orthorhombic AgZn2F5 in No. 63 by r²SCAN + SOC → S_undoped(900 K) -842 μV/K
Ge3TeSe2 in P3m1 by HSE06 + SOC → intrinsic a-axis thermopower at 900 K 15 μV/K
orthorhombic LiLaGe2 in No. 62 by HSE06 + SOC → S_undoped(300 K) 4 μV/K, S_undoped(600 K) 5 μV/K
orthorhombic NbNiB2 in No. 62 by r²SCAN + SOC (remark: The undoped crystal's own electrons and holes change the coefficient by 10 μV/K or more up to 10²¹ per cm³ at 300 K, up to 10²¹ at 600 K and up to 10²¹ at 900 K, and the second set's often at heavier doping and lower temperature too. Those values, of which some even have their sign reversed, hang on the overlap, and on giving electrons and holes the same relaxation time. r2SCAN can close a real gap) → Sc (undoped, 300 K) -2 μV/K
BaSnS2 in P21/c by r²SCAN + SOC → intrinsic Seebeck coefficient along the direction of highest electrical conductivity at 900 K -435 μV/K, undoped Seebeck coefficient along the second-best conducting direction at 900 K -399 μV/K, Seebeck coefficient α without doping (third most conductive axis, T = 900 K) 400 μV/K
orthorhombic TaNiTe5 in No. 63 by r²SCAN + SOC (remark: The undoped crystal's own electrons and holes change the coefficient by 10 μV/K or more up to 10²¹ per cm³ at 300 K, up to 10²¹ at 600 K and up to 10²¹ at 900 K, and the second set's often at heavier doping and lower temperature too. Those values, of which some even have their sign reversed, hang on the overlap, and on giving electrons and holes the same relaxation time. r2SCAN can close a real gap. HSE06 gives these bands no gap) → S_undoped(300 K) -2 μV/K, S_undoped(600 K) -4 μV/K, S_undoped(900 K) -5 μV/K
monoclinic Ba3Cd2Sb4 in No. 12 by r²SCAN + SOC (remark: The undoped crystal's own electrons and holes change the coefficient by 10 μV/K or more up to 10²⁰ per cm³ at 300 K, up to 10²⁰ at 600 K and up to 10²¹ at 900 K, and the second set's often at heavier doping and lower temperature too. Those values, of which some even have their sign reversed, hang on the overlap, and on giving electrons and holes the same relaxation time. r2SCAN can close a real gap. HSE06 gives these bands no gap) → undoped Seebeck coefficient along the second-best conducting direction at 300 K -5 μV/K
hexagonal BaCuBi in No. 194 by r²SCAN + SOC (remark: The undoped crystal's own electrons and holes change the coefficient by 10 μV/K or more up to 10²⁰ per cm³ at 300 K, up to 10²⁰ at 600 K and up to 10²⁰ at 900 K, and the second set's often at heavier doping and lower temperature too. Those values, of which some even have their sign reversed, hang on the overlap, and on giving electrons and holes the same relaxation time. r2SCAN can close a real gap) → Sc (undoped, 900 K) -41 μV/K
monoclinic Li4Ba3Sn8 in No. 12 by HSE06 + SOC → undoped Seebeck coefficient along the second-best conducting direction at 300 K -15 μV/K, undoped Seebeck coefficient along the second-best conducting direction at 600 K -20 μV/K, undoped Seebeck coefficient along the second-best conducting direction at 900 K -12 μV/K
BiAsTe3 in P21/m by r²SCAN + SOC (remark: The undoped crystal's own electrons and holes change the coefficient by 10 μV/K or more up to 10¹⁸ per cm³ at 300 K, up to 10²⁰ at 600 K and up to 10²⁰ at 900 K, and the second set's often at heavier doping and lower temperature too. Those values, of which some even have their sign reversed, hang on the gap, and on giving electrons and holes the same relaxation time. r2SCAN usually makes a gap too narrow. HSE06 gives these bands a gap of 0.40 eV) → Seebeck coefficient α without doping (third most conductive axis, T = 600 K) -22 μV/K, Seebeck coefficient α without doping (third most conductive axis, T = 900 K) 25 μV/K
rhombohedral TlLuTe2 in No. 166 by r²SCAN + SOC (remark: The undoped crystal's own electrons and holes change the coefficient by 10 μV/K or more up to 10¹⁸ per cm³ at 900 K, and the second set's often at heavier doping and lower temperature too. Those values hang on the gap, and on giving electrons and holes the same relaxation time. r2SCAN usually makes a gap too narrow. HSE06 gives these bands a gap of 0.79 eV) → S_undoped(300 K) 360 μV/K
orthorhombic BaBi2O5 in No. 63 by HSE06 + SOC → intrinsic a-axis thermopower at 600 K 19 μV/K, intrinsic a-axis thermopower at 900 K 11 μV/K
GaGeSe in R-3m by r²SCAN + SOC (remark: The undoped crystal's own electrons and holes change the coefficient by 10 μV/K or more up to 10¹⁸ per cm³ at 900 K, and the second set's often at heavier doping and lower temperature too. Those values hang on the gap, and on giving electrons and holes the same relaxation time. r2SCAN usually makes a gap too narrow. HSE06 gives these bands a gap of 0.98 eV) → S_undoped(300 K) -453 μV/K
orthorhombic YCuS2 in No. 19 by r²SCAN + SOC (remark: The undoped crystal's own electrons and holes change the coefficient by 10 μV/K or more up to 10¹⁸ per cm³ at 900 K, and the second set's often at heavier doping and lower temperature too. Those values hang on the gap, and on giving electrons and holes the same relaxation time. r2SCAN usually makes a gap too narrow. HSE06 gives these bands a gap of 2.10 eV) → intrinsic a-axis thermopower at 600 K -806 μV/K, Seebeck coefficient Sb of the undoped material at 600 K -113 μV/K, Sc (undoped, 600 K) -634 μV/K
tetragonal La2Ag2O2TeSe in No. 99 by HSE06 + SOC → intrinsic a-axis thermopower at 900 K -171 μV/K
α-ZnP2 in P43212 by r²SCAN + SOC → S_undoped(900 K) 34 μV/K
trigonal tungsten sulfide selenide (WSeS) in No. 164 by HSE06 + SOC → intrinsic a-axis thermopower at 600 K -116 μV/K, Sc (undoped, 600 K) -597 μV/K
cubic K2Pt in No. 225 by HSE06 + SOC (remark: The holes are so heavy that they may hop rather than move in bands, which the calculation assumes) → S_undoped(900 K) -1003 μV/K
SrSnS2 in Cm by r²SCAN + SOC (remark: The undoped crystal's own electrons and holes change the coefficient by 10 μV/K or more up to 10¹⁸ per cm³ at 900 K, and the second set's often at heavier doping and lower temperature too. Those values hang on the gap, and on giving electrons and holes the same relaxation time. r2SCAN usually makes a gap too narrow. HSE06 gives these bands a gap of 0.82 eV) → S_undoped(300 K) 22 μV/K
SrS2 in I4/mcm by r²SCAN + SOC → intrinsic a-axis thermopower at 900 K -5 μV/K
monoclinic BaIn2As2 in No. 10 by HSE06 + SOC → S_undoped(300 K) -530 μV/K
monoclinic Ga3PTe3 in No. 8 by HSE06 + SOC → intrinsic Seebeck coefficient along the direction of highest electrical conductivity at 300 K -5 μV/K
trigonal AgNbTeO6 in No. 163 by HSE06 + SOC → intrinsic a-axis thermopower at 900 K -951 μV/K, Sc (undoped, 900 K) 999 μV/K
orthorhombic Ba2YInSe5 in No. 36 by r²SCAN + SOC → Seebeck coefficient Sb of the undoped material at 900 K -19 μV/K
tetragonal MgBeSn2As4 in No. 82 by HSE06 + SOC → Sc (undoped, 600 K) -178 μV/K
monoclinic C6H4BrCu2N5 in No. 9 by r²SCAN + SOC (remark: The undoped crystal's own electrons and holes change the coefficient by 10 μV/K or more up to 10¹⁸ per cm³ at 900 K, and the second set's often at heavier doping and lower temperature too. Those values hang on the gap, and on giving electrons and holes the same relaxation time. r2SCAN usually makes a gap too narrow) → Seebeck coefficient α without doping (third most conductive axis, T = 600 K) 318 μV/K
CdZn3O4 in P3m1 by r²SCAN + SOC (remark: The undoped crystal's own electrons and holes change the coefficient by 10 μV/K or more up to 10¹⁸ per cm³ at 600 K and up to 10¹⁹ at 900 K, and the second set's often at heavier doping and lower temperature too. Those values, of which some even have their sign reversed, hang on the gap, and on giving electrons and holes the same relaxation time. r2SCAN usually makes a gap too narrow. HSE06 gives these bands a gap of 1.70 eV) → intrinsic a-axis thermopower at 300 K -796 μV/K, Sc (undoped, 300 K) -956 μV/K
orthorhombic LiBaGe2 in No. 62 by HSE06 + SOC → intrinsic a-axis thermopower at 600 K 9 μV/K
antifluorite dimagnesium plumbide by HSE06 + SOC → S_undoped(300 K) -45 μV/K, S_undoped(600 K) -66 μV/K, S_undoped(900 K) -77 μV/K
monoclinic FePS in No. 14 by HSE06 + SOC → intrinsic Seebeck coefficient along the direction of highest electrical conductivity at 600 K 732 μV/K, intrinsic Seebeck coefficient along the direction of highest electrical conductivity at 900 K 427 μV/K, undoped Seebeck coefficient along the second-best conducting direction at 600 K -45 μV/K, undoped Seebeck coefficient along the second-best conducting direction at 900 K -115 μV/K, Seebeck coefficient α without doping (third most conductive axis, T = 600 K) 796 μV/K, Seebeck coefficient α without doping (third most conductive axis, T = 900 K) 497 μV/K
rhombohedral CdAl4As4Se in No. 160 by HSE06 + SOC → S_undoped(900 K) -553 μV/K
Ca3Cu2Zn2P4 in P-3m1 by HSE06 + SOC → S_undoped(300 K) 492 μV/K